Computed values

compound & case & method & remark & result \\
\hline
amorphous HfO$_2$ surface with an OH density of 6.7 nm⁻² & ZrCl4 adsorbed on a full inhibitor layer of butanethiol (bound by BuSH + OH* → C4H9S* + H2O; 3.3 per nm²), 1.19 nm² cell & r²SCAN+rVV10 & one patch of a glass that a learned potential made & shortest distance from the molecule's Cl to the surface's H 2.20 Å; shortest distance from the molecule's Zr to the surface's O 2.51 Å; closest approach of the molecule's Zr to any inhibitor S atom 2.63 Å; height of the precursor's Zr relative to the undisturbed layer's topmost non-H atom -2.6 Å; Bader net charge of the adsorbate -0.18 e \\
clean TiN(100) surface & reaction [C2H6N]* + Mo(cht)(CO)3 → [C2H6N]Mo(cht)(CO)2* + CO (Mo(cht)(CO)3 = tricarbonyl(cycloheptatriene)molybdenum) at a full inhibitor layer of bis(dimethylamino)dimethylsilane (bound by SiMe2(NMe2)2 → SiC4H12N* + C2H6N*; 1.1 per nm²), less one molecule per cell,, 1.78 nm² cell & optB88-vdW//r²SCAN+rVV10 & not checked against measurements; a spectator ligand has slipped on or left its metal; an unconfirmed saddle; other bonds change too & transition-state level, with the zero of energy at the separated reactants 0.75 eV; activation energy E$_a$ referenced to the adsorbed state 2.67 eV \\
bare W(110) & reaction Hf(NMe2)4 → C8H23HfN4* + H* (by C-H scission; Hf(NMe2)4 = tetrakis(dimethylamido)hafnium) at a full inhibitor layer of tris(dimethylamino)(methyl)silane (bound by SiMe(NMe2)3 → SiC5H15N2* + C2H6N*; 1.3 per nm²), 1.48 nm² cell & r²SCAN+rVV10 & not checked against measurements; a product has no bond to the surface, and might desorb; the inhibitors move aside, over an unknown barrier & energy of the adsorbed products relative to the separated reactants 0.04 eV \\
amorphous SiO$_2$ surface with an OH density of 4.1 nm⁻² & reaction O-H* + NiCp2 → O-Ni(C5H5)* + CpH (NiCp2 = bis(cyclopentadienyl)nickel), 1.45 nm² cell, gas at 10 Pa & transition-state theory on rev-vdW-DF2//r²SCAN+rVV10 & this method missed its lab check on sticking probabilities; one patch of a glass that a learned potential made; the reference surface relaxed to a lower form; the slab has a lower form & log10 of the reactive sticking probability at 250 °C -6.4 \\